Simulation summary

With r2SCAN, we obtain for tetragonal Ga1 Mn2 Zn1 (space group I4/mmm) a volume of 14.1 Å³/atom.
Calculations on rhombohedral Os2 Ti5 (space group R-3m) with r2SCAN yield a nearest neighbours (Ti–Os) of 2.54 Å.
Calculations on hexagonal B2 Ba1 La1 Pt8 (space group P6/mmm) with r2SCAN yield a mean interband ε2 from 800 to 2500 nm of 34.
With r2SCAN, we obtain for CePd2Si2 (space group I4/mmm) a bulk modulus of 127 GPa.